(100) Pb3O4 surface (Pbam), 10.2 Å thick / DFT-HSE06 / surface energy 0.23 J m-2
(100) GdTe2 surface (P4/nmm), 4.4 Å thick / HISS (remark: doubtful) / EA 5.22 eV
InNbO3, two-dimensional crystal / DFT-PBEsol / calculated largest spacing between adjacent energy levels near the Fermi level 2.385 eV / calculated ε(lowest unoccupied) − ε(highest occupied) 2.385 eV
(0001) TaNb2Co9 surface (R-3m), 12.3 Å thick / PBEsol+DMFT / maximum long-time d-shell magnetic moment in the paramagnetic phase 0.485 Bohr magnetons / max. instantaneous d moment 1.764 Bohr magnetons / quasiparticle mass renormalization 1.659
zinc blende ZnS (F-43m), bismuth on the sulfur site (Bi_{S}), sublattice concentration 1/16 / DFT-HSE06 / calculated largest spacing between adjacent energy levels near the Fermi level 2.118 eV / calculated ε(lowest unoccupied) − ε(highest occupied) 0.000 eV; vs measured: undoped ZnS (β, F-43m): band gap = 3.54 eV (300 K)
chalcopyrite CuGaSe2, oxygen on the selenium site (O_{Se}), sublattice concentration 1/20 / HSEsol / calculated largest spacing between adjacent energy levels near the Fermi level 1.360 eV / calculated ε(lowest unoccupied) − ε(highest occupied) 1.360 eV; vs measured: undoped CuGaSe2 (chalcopyrite, I-42d): band gap = 1.68 eV (300 K)
Ga8N7P (Cm), neutral nitrogen vacancy defect (Vac_{N}) (site 5 of 5), relative to the pure elements, supercell of 32 atoms / vdW-DF2 (remark: doubtful: it includes the strain energy of another functional's geometry) / E_form 2.65 eV
IrCo9 (P-6m2), nickel on the cobalt site (Ni_{Co}) (site 4 of 5), with 11.1% nickel / DFT-PBEsol / cell length a 2.519 Å / lattice parameter c 19.91 Å / mean distance between the dopant and its 12 nearest neighbours 2.485 Å / ΔV_atom/V_atom 0.109 %
(110) MgNi2Al surface (P4/mmm), 8.1 Å thick / MACE-MPA-0 (machine-learned potential) / surface energy 1.38 J m-2
Y6GaAs2 (P-62m) / PET-MAD-S 1.6 (machine-learned potential) / E_f -0.90 eV per atom
Cd5Hg3Se2Te6 (Pmm2), antimony on the tellurium site (Sb_{Te}) (site 2 of 4), sublattice concentration 1/12 / DFT-r2SCAN / cell length a 4.582 Å / b lattice parameter 18.44 Å / lattice parameter c 6.369 Å / mean distance between the dopant and its 4 nearest neighbours 2.760 Å / ΔV_atom/V_atom -0.341 %
MoPtPd (Imm2) / r²SCAN+SOC / DOS within ~0.2 eV of E_F 0.637 states/eV per atom / mean Fermi velocity ⟨v_F⟩ 4.702 10⁵ m/s
Sn2SiGeO8 (I-4m2) / DFT-PBEsol / volume per atom 11.1 Å³/atom
SnGeTe3 (Ima2), copper on the tin site (Cu_{Sn}), sublattice concentration 1/6 / DFT (LDA) / DOS within ~0.4 eV of E_F 0.355 states/eV per atom
(010) double perovskite Ca2FeOsO6 surface, 11.0 Å thick / r²SCAN+rVV10 / largest atomic spin magnetic moment 3.949 Bohr magnetons
Na6Ca3Ge3Se2Br16 (P1), far pair / DFT (LDA) (remark: doubtful: it includes the strain energy of another functional's geometry) / energy change ΔE on forming the pair from isolated defects -0.308 eV
TaNbCu2Al2 (Amm2), neutral aluminum on the copper site (Al_{Cu}) (site 2 of 3), relative to the pure elements, supercell of 36 atoms / DFT-PBEsol / E_form 0.07 eV
LaYSbO2 (I4mm), (100) surface, 5.9 Å film / MACE-MPA-0 (machine-learned potential) / surface energy 0.70 J m-2
HfPt4Se9Te (P3m1), neutral selenium vacancy defect (Vac_{Se}) (site 6 of 9), relative to the pure elements, supercell of 45 atoms / r²SCAN+D3(BJ) / E_form 2.14 eV
Bi10Se3 (R-3m), Cl substituting for Se (3-fold site), 1 in 12 / HSE06+D3(BJ) (remark: doubtful: the k-mesh, or the interpolation on it, may be too coarse) / energy of substitution 0.05 eV
Hf2Zr3S7Se3, vanadium on the hafnium site (next to 2 S and 4 Se) in a sheet, sublattice concentration 1/4 / HSE12s / calculated largest spacing between adjacent energy levels near the Fermi level 0.999 eV / calculated ε(lowest unoccupied) − ε(highest occupied) 0.999 eV / net spin magnetisation per cell 1 Bohr magnetons / largest atomic spin magnetic moment 1.248 Bohr magnetons
BeTl2GeTe4 (I-42m) / DFT-r2SCAN / E_f -0.29 eV per atom
Sr2ScIr4Ge3 (P-4m2), indium on the germanium site (In_{Ge}) (4-fold site), sublattice concentration 1/12 / DFT-r2SCAN / energy of substitution -0.20 eV
SrLaAgS2Te (Cmcm), neutral interstitial tellurium (Te_{i}), supercell of 36 atoms / DFT-r2SCAN / largest host-atom relaxation distance 1.529 Å